compound  case  functional  Co–F bond length [angstrom]  length of the Co–O(H) bond [angstrom]  shortest bond distance between cobalt and an aqua ligand [angstrom]  d_max(Co–OH2) [angstrom]
[CoF(OH)(H2O)4] species in an aqueous medium  quartet state, octahedral geometry  B3LYP-D4/C-PCM with no outer waters  1.973  1.958  2.223  2.245
[CoF(OH)(H2O)4]+ (solvent: water)  octahedral coordination, spin singlet  B3LYP-D4/C-PCM with no outer waters  1.823  1.836  1.932  1.991